## SnSiO4 (Cmmm), under biaxial strain of -1.5% in the (010) plane
rigid-ion Morse (force field) results
V/N: 9.8 A^3/atom

## FeOCl-type TiNBr, under biaxial strain of +1.5% in the (001) plane
LDA results
remark: without LO-TO splitting
top zone-centre optical mode: 634 cm^-1

## Na4RuPtSb4 (C2/m)
GGA-PBE results
bulk elastic modulus: 30 GPa

## Ag2VNbO6 (Fm-3m)
LDA results
CBM effective mass: 0.25 mₑ

## InAl2Sb3 (Cm), Cm atomic arrangement with 44% mixed pairs
HSE06@PBE results
calculated E_g: 1.18 eV

## Cs3NbAl2Ge3 (P-62m)
GGA-PBE results
V/N: 35.4 A^3/atom

## CoNi2Sn6 (P-3m1)
LDA results
DOS within ~0.2 eV of E_F: 0.473 states/eV per atom

## MgCd2S3 (P63mc), at 6 GPa
HSE06@PBE results
calculated lowest direct bandgap: 2.804 eV

## VS2, ultrathin sheet
GGA-PBEsol results
avg. NN distance r_NN: 2.332 Å
z_max − z_min of the atomic positions: 2.950 Å
lattice parameter a: 3.128 Å
avg. NN distance at the V site (6 neighbors): 2.332 Å

## Ba2ZrPbO6 (Fm-3m), +1.5% biaxial strain in the (111) plane, other dimensions held
GGA-PBE results
harmonic average of the effective mass of holes over crystal directions: 1.298 mₑ

## CdHgBr4, ultrathin sheet, in-plane uniaxial ε = +1.6%, ⊥ shortest lattice translation
r²SCAN results
calculated E_g: 2.65 eV

## Sn2SSeTe2 (P3m1)
rev-vdW-DF2 results
formation energy from the elements: -0.10 eV/atom

## high quartz (SiO2), under biaxial strain of -3% in the (10-10) plane
GGA-PBEsol results
remark: doubtful
harmonic average of the effective mass of holes over crystal directions: 2.590 mₑ

## 3R-MoS2 (R3m), ε_[11-20] = +2.4%, uniaxial
LDA results
remark: doubtful
CBM effective mass: 0.65 mₑ
observed: MoS2 (P63/mmc): electron mass 0.85 m_e (approximate, electron-doped surface layer, density of order 1e13 cm-2, ARPES)

## BiAgO2 (R-3m)
GGA-PBEsol results
V/N: 18.1 A^3/atom

## KSbO2 (R-3m)
MACE-MPA-0 (machine-learned potential) results
V/N: 17.3 A^3/atom